DFT results

Formula  Space group  System  Method  Barrier for electrons from silicon by HSE06 [eV]  Barrier for holes from silicon by HSE06 [eV]  Limiting barrier from silicon by HSE06 [eV]
orthorhombic cadmium hydroxyfluoride(010) surface  Pnma  atoms: as cut, against: Si  band alignment (HSE06, as a correction to r2SCAN+rVV10)  0.31  2.31  0.31
monoclinic KNaGa$_2$Ti$_4$O$_{12}$(001) surface  P2$_1$/m  against: Si  band alignment (HSE06, as a correction to r2SCAN+rVV10)  3.28  0.42  0.42